First-principles data

LDA on rescaled PBEsol geometries run on cubic TiN (titanium(III) nitride) (No. 225), close-packed B-type step (triangular microfacet) on the Ti-terminated (111) surface, unreconstructed, one layer high, from the vicinal (221) surface with terraces 8.6 Å wide, lowest-energy edge termination in PBEsol at midway chemical potentials, whose least coordinated atom is Ti with 3 neighbours, with 0.67 more N atoms per period than the crystal and its terraces would have (remark: such dipoles came out smaller than the few measured ones) finished: step dipole per period along the edge (positive values lower the work function) = 0.379 D